Calculations on ordered SnS₁.₇₅Se₀.₂₅ (R3m, rhombohedral) (uniaxial strain ∥ [11̄00]: +1.5%) with GGA-PBE yield an average volume per atom of 25.1 Å³/atom.